DFT results

Cd3Mg2S5 (R3m), biaxially strained by -0.75% in the (0001) plane; PBEsol; energy relative to the unstrained cell: 0.846 meV/atom; mean in-plane stress, positive in tension: -0.761 GPa
Ga5InSb6 (P3m1), biaxially strained by -1% in the (10-10) plane; r2SCAN; energy relative to the unstrained cell: 2.145 meV/atom; mean in-plane stress, positive in tension: -1.162 GPa
AlNbTi (P6_3/mmc), sheared by +1.2% between the [11-20] and [1-100] axes; MACE-MPA-0 (machine-learned potential); energy relative to the unstrained cell: 0.550 meV/atom; shear stress: 0.874 GPa
indium(III) nitride (InN) (F-43m), biaxially strained by -2.4% in the (001) plane; GFN1-xTB (tight binding); energy relative to the unstrained cell: 6.717 meV/atom; mean in-plane stress, positive in tension: -2.597 GPa
Cu4CaP2 (R-3m), biaxially strained by +0.5% in the (0001) plane; PET-OMAD-S (machine-learned potential); energy relative to the unstrained cell: 0.563 meV/atom; mean in-plane stress, positive in tension: 1.250 GPa
palladium tetrafluoride (PdF4) (Fdd2), biaxially strained by +2.4% in the (001) plane; MACE-MPA-0+D3(BJ) (machine-learned potential); energy relative to the unstrained cell: 3.764 meV/atom; mean in-plane stress, positive in tension: 1.889 GPa
BC8 silicon, sheared by +1.8% between the [001] and [110] axes; spline MEAM (force field); energy relative to the unstrained cell: 1.702 meV/atom; shear stress: 1.689 GPa
Al3GaN4 (P-43m), biaxially strained by -0.75% in the (001) plane; r2SCAN; energy relative to the unstrained cell: 1.107 meV/atom; mean in-plane stress, positive in tension: -2.271 GPa
LaSc4 (I4/mmm), -1.2% uniaxial strain along [001]; SevenNet-l3i5 (machine-learned potential); energy relative to the unstrained cell: 0.499 meV/atom; uniaxial stress, positive in tension: -0.495 GPa
zinc-blende BP (F-43m), -2.4% uniaxial strain along [001], other dimensions held; r2SCAN; energy relative to the unstrained cell: 7.713 meV/atom; uniaxial stress, positive in tension: -8.902 GPa
Ca2Ti2SnSiO10 (C2), +1.5% biaxial strain in the (010) plane; r2SCAN+D3(BJ); energy relative to the unstrained cell: 3.446 meV/atom; mean in-plane stress, positive in tension: 2.939 GPa
AuLaSe2 (Pnnm), ε_biax = -4.5% in the (010) plane, all other strains zero; PET-OMat-S+D3(BJ) (machine-learned potential); energy relative to the unstrained cell: 33.54 meV/atom; mean in-plane stress, positive in tension: -4.840 GPa
Ba4Se3Te (I4/mmm), -0.5% uniaxial strain along [110]; PBEsol; energy relative to the unstrained cell: 0.125 meV/atom; uniaxial stress, positive in tension: -0.216 GPa
zinc-blende beryllium sulphide, biaxially strained by +1.5% in the (001) plane; r2SCAN; energy relative to the unstrained cell: 3.377 meV/atom; mean in-plane stress, positive in tension: 2.524 GPa
BiMgSbF12 (P1), biaxially strained by +1.5% in the (001) plane; rVV10; energy relative to the unstrained cell: 1.028 meV/atom; mean in-plane stress, positive in tension: 0.784 GPa
tetragonal PdO (P42/mmc), +1% uniaxial strain along [001]; r2SCAN; energy relative to the unstrained cell: 0.812 meV/atom; uniaxial stress, positive in tension: 2.062 GPa
BeCdSe2 (P-4m2), +1% biaxial strain in the (001) plane; PBEsol; energy relative to the unstrained cell: 0.999 meV/atom; mean in-plane stress, positive in tension: 0.739 GPa
cubic cadmium sulphide (F-43m), sheared by +3% between the [110] and [001] axes; r2SCAN; energy relative to the unstrained cell: 1.859 meV/atom; shear stress: 0.774 GPa
Al3PtNb2 (Cmmm), biaxially strained by +1% in the (001) plane; PET-OMAD-S (machine-learned potential); energy relative to the unstrained cell: 2.199 meV/atom; mean in-plane stress, positive in tension: 2.213 GPa
YSeI (Pmmn), -3% biaxial strain in the (001) plane, other dimensions held; LDA; energy relative to the unstrained cell: 20.66 meV/atom; mean in-plane stress, positive in tension: -3.632 GPa
AlGa4PAs4 (R3m), biaxially strained by -1.5% in the (0001) plane; PBEsol; energy relative to the unstrained cell: 5.336 meV/atom; mean in-plane stress, positive in tension: -2.632 GPa
AgAu4Ni (P4/mmm), sheared by +4.5% between the [100] and [001] axes; MACE-MPA-0 (machine-learned potential); energy relative to the unstrained cell: 4.340 meV/atom; shear stress: 1.842 GPa
Al5P3As2 (R3m), biaxially strained by -1.2% in the (0001) plane; PBEsol; energy relative to the unstrained cell: 3.526 meV/atom; mean in-plane stress, positive in tension: -2.177 GPa
chalcopyrite CuInSe2 (I-42d), +1.6% biaxial strain in the (110) plane; PET-OMat-S (machine-learned potential); energy relative to the unstrained cell: 3.917 meV/atom; mean in-plane stress, positive in tension: 1.508 GPa